Calculated properties

A Cl atom (bonded to 3 Mo of the surface; one of 2 alike) of reacted AlMeCl2 (split into CH3Al (on Mo) and 2 × Cl (on Mo)) on pristine molybdenum (110) substrate (adsorption density 0.89 nm⁻²) was studied in r2SCAN ΔSCF on r2SCAN+rVV10 geometries (remark: its lab check passed, but had no case like this; other products may be lower), where its Cl 2p3/2 core-level binding energy (CLBE, Fermi-level reference, aligned to one measured peak) equals 199.46 eV.

Within DFT-HSE06, a complex of Cd incorporated on the Ga sublattice and In incorporated on the Ga sublattice in GaN (charge +1, spin 1, about C1 symmetry, nucleus: Ga with 4 N at 1.93 to 1.94 Å, 3.89 Å from the atom with the most spin) (remark: the isotropic part lacks core polarization) is found to have a ⁶⁹Ga isotropic hyperfine coupling of -43.5 MHz and a Ga-69 dipolar hyperfine constant A_dip (A∥ = A_iso + 2A_dip) of 0.82 MHz.

A complex of Al incorporated on the In sublattice and Mo incorporated on the In sublattice in bixbyite In2O3 (charge +1, spin 1, on the In site with 6 O at a mean 2.18 Å and the In site with 6 O at a mean 2.19 Å, about C1 symmetry, nucleus: In with 6 O at 2.13 to 2.28 Å, 3.31 Å from the atom with the most spin) was studied in DD-PBE0 on HSE06 geometries, where its e²Qq/h of ¹¹⁵In equals -132 MHz and its site spin magnetisation (Voronoi-cell integration) equals 0.007 electrons.

Within r2SCAN+rVV10, the etch step (*O)3Si(OH) + HF(g) + H2O(g) → (*O)2SiF(OH) + *OH + H2O(g) (HF breaking the Si-O back bond, with H2O as the proton's relay) on amorphous SiO2 surface with OSiMe3 and OH coverages of 2.1 and 2.1 nm⁻², respectively (reacting Si initially has O nearest neighbors at 1.60, 1.61, 1.62 and 1.65 Å and loses its bond to the one at 1.61 Å, 1.45 nm² cell) (remark: not checked against measurements; one patch of a glass that a learned potential made; one site of one small amorphous model) is found to have a pre-reaction coadsorption energy of the two molecules (negative values indicate binding) of -1.22 eV, a reaction energy from separated reactants to separated products of 0.70 eV and a reaction energy ΔE at the most favourable site found (isolated reactants to isolated products) of -1.02 eV.